Calculated properties

DFT-PBEsol run on Pt2B (space group No. 194) finished: DOS near EF (about ±0.4 eV) = 0.508 states/eV per atom
r2SCAN+SOC run on A15 Ta3Au (space group Pm-3n), Pt substituting for Au, 1 in 8 finished: DOS near EF (about ±0.4 eV) = 0.995 states/eV per atom
HSE12 run on La2ScPdO6 (space group No. 12) finished: DOS near EF (about ±0.4 eV) = 0.234 states/eV per atom
DFT-r2SCAN run on Ba2Ag (space group P-3m1), Li substituting for Ag, 1 in 9 finished: DOS near EF (about ±0.4 eV) = 1.088 states/eV per atom